Computed values

GGA-PBEsol gives an isolated sheet of W2MoS6 an effective mass of electrons of 0.40 m_e.

PET-OMat-S (machine-learned potential) predicts that trigonal IrCo2 (space group P3m1) (-1% biaxial strain in the (0001) plane) has a strain energy of 3.536 meV atom⁻¹ and an average in-plane normal stress (+ tensile, − compressive) of -4.632 GPa.

GGA-PBEsol gives rhombohedral AlB3N2As2 (space group R3m) a N(E) within ~0.2 eV of EF of 0.077 states/eV per atom.

GGA-PBE predicts that rhombohedral Au2In3Sn (space group R3m) has a N(E) within ~0.2 eV of EF of 0.357 states/eV per atom.

GGA-PBEsol gives tetragonal FePt2Li (space group P4/mmm) (remark: not the ground state) a polycrystalline longitudinal sound velocity of 4.271 km/s, a transverse acoustic velocity vT in polycrystalline form of 2.086 km/s and a Debye temperature ΘD from the average sound velocity of 294.9 K.

PET-MAD-S 1.6+D3(BJ) (machine-learned potential) gives orthorhombic ordered Zr0.5Ti0.5O2 (space group Cmmm) (-1.5% uniaxial strain along [001]) a V/N of 11.5 Å³/atom.

GW (G₀W₀@LDA) gives AlAs (aluminum arsenide) (+0.75% biaxial strain in the (001) plane) a calculated Eg of 1.82 eV. When unstrained AlAs (F-43m) is measured, the band gap is 2.17 eV (indirect, approximate).

PET-OMat-S+D3(BJ) (machine-learned potential) predicts that tetragonal Cd6ZnS7 (space group I-4m2) has a lowest zone-center optical phonon frequency (negative if imaginary) of 33.00 1/cm.

HSE predicts that trigonal GeSi2 (space group P-3m1) has a calculated direct band gap of 1.825 eV.

PET-OMat-S (machine-learned potential) gives half-Heusler DyPtBi a V/N of 25.5 Å³/atom.

rigid-ion Morse (force field) gives tetragonal Ca3MgO4 (space group P4/mmm) a V/N of 12.8 Å³/atom.

PW91 gives hexagonal ordered W0.5Mo0.5Co3 (space group P-6m2) (at 2.5 GPa) a N(E) within ~0.2 eV of EF of 0.728 states/eV per atom, a spin polarization ratio near the Fermi energy of -6.28 % and a largest local spin magnetic moment μ_spin of 0.317 μ_B.

PET-OMat-S (machine-learned potential) gives MgSnN2 (space group P-6m2) a lowest zone-center optical phonon frequency (negative if imaginary) of 203.7 1/cm.

RPBE gives V5B2Si (space group I4/mcm) (+2% uniaxial strain along [110]) a calculated Eg of 0.00 eV.

PBE+D3(BJ) predicts that rhombohedral Sb2Se2Te (space group R-3m) (+1% biaxial strain in the (0001) plane) has a strain energy of 1.364 meV atom⁻¹ and an average in-plane normal stress (+ tensile, − compressive) of 0.799 GPa.

GGA-PBEsol gives MgAgN (space group Pnma) (+1.6% uniaxial strain along [100]) a longest center-to-vertex distance in the Mg coordination polyhedron of 2.242 Å and a strain averaged over the two transverse directions of -0.645 %.

revPBE gives a sheet of SnZrS4 a calculated Eg of 0.36 eV.

SCAN predicts that hexagonal Sc2MnSiN4 (space group P-6m2) has a total magnetic moment per atom of 0.59 Bohr magnetons per atom.

GGA-PBEsol gives monoclinic Mg2GeSiO6 (space group Cc) an E_f of -2.58 eV atom⁻¹.

r2SCAN+rVV10 gives rhombohedral ordered Ge0.1Si0.9 (space group R3m) (-3% biaxial strain in the (0001) plane) a calculated direct band gap of 1.790 eV.

LAK predicts that rhombohedral Ga2ScAlN4 (space group R3m) has a calculated Eg of 2.04 eV.

SevenNet-l3i5 (machine-learned potential) gives hexagonal AgLaO2 (space group P63/mmc) a V/N of 19.8 Å³/atom.

mBJ gives monoclinic Cs3KAg2Bi2 (space group Pm) an effective mass of electrons of 0.26 m_e.

CHGNet 0.3.0 (machine-learned potential) predicts that tetragonal ordered Mg0.5Hg0.5Se (space group P-4m2) (on the lattice of CdHgSe2) has a compression modulus of 35 GPa.